a-In–Ga–Zn–O with cation ratio In:Ga:Zn = 5:1:6, In atom (neighbours O at 2.12, 2.17, 2.20, 2.21 and 2.27 Å; H at 1.87 Å; nearest metal Zn at 2.92 Å; 1.87 Å from the defect) at interstitial H (charge -1; as H on metal; nearest metals In at 1.9 Å, In at 2.1 Å, Zn at 2.7 Å, Zn at 2.9 Å and In at 3.1 Å) by LAK ΔSCF on r²SCAN geometries (remark: not checked against measurements; a learned potential made the glass; usually not the lowest form at this charge; without the cell's charged background, about 0.2 eV higher per unit of positive charge) → ΔBE(In 3d) relative to the In mean in the defect-free film -0.18 eV
In-Ga-O in the amorphous phase (In:Ga at. ratio 2:1), In atom (with a share of the trapped electrons; neighbours O at 2.19, 2.19, 2.20 and 2.23 Å; nearest metal In at 2.77 Å; 4.04 Å from the defect) at interstitial H (charge -1; as a hydroxyl; nearest metals Ga at 2.4 Å, In at 2.7 Å, In at 2.8 Å, Ga at 2.8 Å and In at 3.0 Å) by HSE06 ΔSCF on r²SCAN geometries (remark: not checked against measurements; a learned potential made the glass; it may ionize in a larger cell; metals trap two of the electrons, and in HSE06 such forms are almost never as stable as charge +1; without the cell's charged background, about 0.2 eV higher per unit of positive charge) → ΔBE(In 3d) relative to the In mean in the defect-free film -0.52 eV
amorphous In-Ga-Zn oxide (In:Ga:Zn = 1:3:6), In atom (with a share of the trapped electrons; neighbours O at 2.06, 2.11 and 2.18 Å; nearest metal Ga at 2.63 Å; 1.62 Å from the defect) at an O vacancy (charge 0; the missing O was bonded to 1 In, 1 Ga and 2 Zn; nearest metals In at 1.6 Å, Ga at 1.9 Å, Zn at 2.1 Å, Zn at 2.1 Å and Zn at 3.5 Å) by HSE06 ΔSCF on r²SCAN geometries (remark: not checked against measurements; a learned potential made the glass) → ΔBE(In 3d) relative to the In mean in the defect-free film 0.11 eV
amorphous InGaZnO4 (cooled at 270 K/ps), In atom (with a share of the trapped electrons; neighbours O at 2.16, 2.28, 2.37 and 2.57 Å; nearest metal Zn at 2.99 Å; 2.62 Å from the defect) at interstitial H (charge -1; as a hydroxyl; nearest metals In at 2.4 Å, In at 2.6 Å, Zn at 2.6 Å, Zn at 2.8 Å and Ga at 2.9 Å) by HSE06 ΔSCF on r²SCAN geometries (remark: not checked against measurements; a learned potential made the glass; it may ionize in a larger cell; metals trap two of the electrons, and in HSE06 such forms are almost never as stable as charge +1; includes a lasting rearrangement of the glass; without the cell's charged background, about 0.2 eV higher per unit of positive charge) → ΔBE(In 3d) relative to the In mean in the defect-free film -0.69 eV